Calculated properties

- Cl8MnV3 (space group P-3m1), (0001) surface plane: r²SCAN+U+rVV10 surface energy σ 0.11 J m-2
- AsCsIn2Sb (space group Pmmn), (102) surface plane: r²SCAN+rVV10 surface energy σ 0.38 J m-2
- Ca3O4Y (space group C2/m), (001) surface plane: r²SCAN surface energy σ 0.63 J m-2
- Al2Cr3Ge4 (space group Pmmn), (311) surface plane: r²SCAN surface energy σ 1.19 J m-2
- Bi2CdTe4 (space group R-3m), (0001) surface plane: r²SCAN+rVV10 surface energy σ 0.16 J m-2
- LiBe2BO4 (space group Pc), (110) surface: r²SCAN (remark: may be polar) surface energy σ 1.32 J m-2
- AgBrF3HSr3 (space group Imm2), (001) surface plane: r²SCAN surface energy σ 0.08 J m-2
- GeO6Ti2 (space group Pbcn), (211) surface plane: r²SCAN surface energy σ 1.15 J m-2
- Al2MoO6 (space group P42/mnm), (211) surface plane: r²SCAN surface energy σ 1.00 J m-2
- Br5Sn2Tl (space group Pna21), (201) surface plane: r²SCAN+rVV10 surface energy σ 0.24 J m-2
- anti-Th3P4-type As3Pr4, (211) surface plane: r²SCAN+rVV10 surface energy σ 1.15 J m-2
- Au2CaSn2Ti (space group I-42d), (112) surface plane: r²SCAN (remark: may be polar) surface energy σ 1.12 J m-2
- ZnHfN2 (space group P3m1), (10-11) surface: r²SCAN (remark: may be polar) surface energy σ 1.71 J m-2
- B4Co7Zn (space group Amm2), (011) surface plane: r²SCAN surface energy σ 2.67 J m-2
- CuGaSeTe (space group Cc), (20-1) surface plane: r²SCAN+rVV10 surface energy σ 0.52 J m-2
- Li2Mo3O20Ti5 (space group Pnc2), (102) surface plane: r²SCAN surface energy σ 0.90 J m-2
- Ba3O5S2Sn2 (space group I213), (211) surface plane: r²SCAN+rVV10 (remark: perhaps lowered by a distortion) surface energy σ 0.58 J m-2
- H3NdO3 (space group P63/m), (10-10) surface plane: r²SCAN+rVV10 surface energy σ 0.57 J m-2
- LaO11Sr2Ta3 (space group Pn-3), (110) surface plane, another termination: r²SCAN (remark: may be polar) surface energy σ 1.28 J m-2
- Cr2BeSi3 (space group P3112), (2-1-12) surface: r²SCAN surface energy σ 1.96 J m-2
- wurtzite-derived orthorhombic N2SnZn (space group Pna21), (320) surface plane: r²SCAN (remark: may be polar) surface energy σ 1.69 J m-2
- AsO4Sb (space group P21/m), (100) surface plane: r²SCAN+rVV10 surface energy σ 0.25 J m-2
- Cs3Ag (space group P-6m2), (0001) surface: r²SCAN surface energy σ 0.06 J m-2
- MgN4Si2Zn (space group P21), (20-1) surface plane: r²SCAN surface energy σ 2.25 J m-2
- F5KNaNbO (space group Pna21), (110) surface plane: r²SCAN surface energy σ 0.29 J m-2
- zinc-blende Ge0.5Si0.5 (space group F-43m), (110) surface plane: r²SCAN surface energy σ 1.44 J m-2
- C6ReW5 (space group P-62m), (11-22) surface plane: r²SCAN surface energy σ 4.03 J m-2
- AlIrTeO6 (space group P42nm), (110) surface: r²SCAN surface energy σ 1.10 J m-2
- AlCuLiMn (space group F-43m), (111) surface plane: r²SCAN surface energy σ 1.38 J m-2
- AlBe3CuTe5 (space group P1), (-122) surface plane: r²SCAN+rVV10 surface energy σ 0.57 J m-2
- Ga2Te5 (space group Pnnm), (031) surface plane: r²SCAN+rVV10 (remark: perhaps lowered by a distortion) surface energy σ 0.37 J m-2
- S (space group R-3), (11-20) surface plane: r²SCAN+rVV10 surface energy σ 0.18 J m-2